DFT results

At the r²SCAN level, tetragonal Pt$_{3}$MnSr$_{2}$Sb$_{4}$ (P$\bar{4}$m2) shows a sizes of spin moments (with spin-orbit coupling, Mn) of 4.10 μB and a net spin moment (with spin-orbit coupling) of 4.27 μB per formula unit. According to r²SCAN, tetragonal IrVNb$_{2}$ (P4$_{2}$/mmc) has a sizes of spin moments (with spin-orbit coupling, V) of 0.76 μB. At the r²SCAN+U level, La3UO7 (Cmcm) shows a sizes of spin moments (with spin-orbit coupling, U) of 0.81 μB and a net spin moment (with spin-orbit coupling) of 0.93 μB per formula unit. According to r²SCAN+rVV10, TaV3Te8 (R-3m) has a sizes of spin moments (with spin-orbit coupling, V) of 1.77 μB and a net spin moment (with spin-orbit coupling) of 5.07 μB per formula unit. At the r²SCAN level, TlCrGeS3 (P21/m) shows a sizes of spin moments (with spin-orbit coupling, Cr) of 2.77 μB and a net spin moment (with spin-orbit coupling) of 3.00 μB per formula unit. At the r²SCAN+rVV10 level, rhombohedral Pt$_{3}$MnTe$_{8}$ (R$\bar{3}$m) shows a sizes of spin moments (with spin-orbit coupling, Mn) of 3.71 μB and a net spin moment (with spin-orbit coupling) of 3.37 μB per formula unit. At the r²SCAN+U level, tetragonal IrCuSr$_{2}$O$_{6}$ (I4/m) shows a sizes of spin moments (with spin-orbit coupling, Cu) of 0.69 μB and a sizes of spin moments (with spin-orbit coupling, Ir) of 1.05 μB. At the r²SCAN level, orthorhombic PuCsTeO$_{6}$ (Imma) shows a sizes of spin moments (with spin-orbit coupling, Pu) of 2.52 μB.